Simulation summary

Task: estimate the r²SCAN+U result for Mn3O5 (P-1).
Answer: stiffness coefficient c44 69.6 GPa, stiffness coefficient c55 71.8 GPa, stiffness coefficient c66 62.3 GPa, stiffness coefficient c14 19.0 GPa, stiffness coefficient c15 20.2 GPa and stiffness coefficient c16 -7.5 GPa

Task: estimate the DFT (r2SCAN) result for HfFe4B2 (P42/mnm).
Answer: μ0M 1.29 T and P(EF) 12 %

Task: estimate the hybrid DFT (HSE06) result for Ce2O3 (P-3m1).
Answer: largest magnitude of the magnetisation integrated over one Ce-centred atomic sphere 0.93 μB

Q: What does DFT (r2SCAN) give for RbAg2PO4 (I-42m)?
A: The effective mass of holes in the a–b plane is 1.3 m0 and the hole eff. mass (c direction) is 1.6 m0.

Q: What does DFT (r2SCAN) give for La2Rh4AuGe3 (P-4m2)?
A: The 5d-projected electron count per Au site in the occupied bands is 9.6, the DOS-weighted average of E − EF over occupied Au 5d states is -4.93 eV, the 4s-projected electron count per Ge site in the occupied bands is 1.4, the DOS-weighted average of E − EF over occupied Ge 4s states is -9.18 eV, the 4p-projected electron count per Ge site in the occupied bands is 2.7 and the DOS-weighted average of E − EF over occupied Ge 4p states is -3.49 eV.

Q: What does DFT (r2SCAN) give for LaInTeO6 (P312)?
A: The Te–O nearest-neighbor distance is 1.93 Å, the In–O nearest-neighbor distance is 2.16 Å and the La–O nearest-neighbor distance is 2.46 Å.

Q: What does DFT (r2SCAN) give for LaCo2SbAs (P4/nmm)?
A: The magnetization M is 0.27 μB per atom.

Task: estimate the r²SCAN+rVV10 result for C6H4CdNO5P (P21/c).
Answer: 2p-projected electron count per C site in the occupied bands 2.6, carbon 2p band centre (filled states only, valence band top at zero) -5.09 eV, 3p-projected electron count per P site in the occupied bands 1.3, phosphorus 3p band centre (filled states only, valence band top at zero) -5.10 eV, 2p-projected electron count per O site in the occupied bands 4.9 and oxygen 2p band centre (filled states only, valence band top at zero) -3.16 eV

Task: estimate the DFT (r2SCAN) result for Tm6ReO12 (R-3).
Answer: size of the spin moment μS per rhenium atom with spin-orbit interaction, neglecting 4f moments 0.39 μB and net non-4f spin moment including spin–orbit interaction 0.80 μB per formula unit

Task: estimate the DFT (r2SCAN) result for ZrIrBi (F-43m).
Answer: energy above the ground-state hull 0.0 meV/atom, energy of cohesion 5.82 eV per atom, ρ_calc 12.23 g/cm^3 and ΔEf with SOC -0.725 eV per atom

Q: What does DFT (r2SCAN) give for Hf6NbSn2 (P-62m)?
A: The R at λ = 450 nm is 53 %, the R at λ = 550 nm is 54 %, the R at λ = 633 nm is 56 % and the R at λ = 650 nm is 57 %.

Task: estimate the DFT (r2SCAN) result for Sr2PdPtGa4 (Amm2).
Answer: unscreened intraband plasma energy 4.41 eV, minimum Drude plasma frequency over polarization directions 3.75 eV, lowest plasmon energy 12.52 eV, plasmonic figure of merit −ε′/ε″ at 633 nm 0.68, solar absorptance at zero transmittance 39 % and light transmittance τv of a 10 nm layer 40 %

Q: What does DFT (r2SCAN) give for MgRuSb (Pnma)?
A: The Ru–Sb nearest-neighbor distance is 2.59 Å and the Mg–Ru nearest-neighbor distance is 2.81 Å.

Task: estimate the r²SCAN+rVV10 result for KTlCuCl3 (Cmcm).
Answer: computed energy band gap 1.98 eV

Task: estimate the DFT (r2SCAN) result for YMgIr4 (F-43m).
Answer: 4d-projected local density of states at the Fermi level per eV per yttrium atom 0.37 and 5d-projected local density of states at the Fermi level per eV per iridium atom 1.14

Task: estimate the hybrid DFT (HSE06) result for Eu2BiVO6 (Cmc21).
Answer: computed minimum direct band gap 1.07 eV and computed electronic band gap Eg with SOC included 1.00 eV